DFT results

LDA+SOC gives Lu2Bi2AsCl (P3m1) (on the lattice of Y2Bi2AsCl) a DOS within ~0.4 eV of E$_{F}$ of 0.678 states/eV per atom.
DFT-LDA predicts that ZnMnSe$_{2}$ (P$\bar{6}$m2) has an avg. Fermi velocity v$_{F}$ of 2.448 10⁵ m/s and a largest local magnetic moment (spin contribution) of 4.054 μ_B.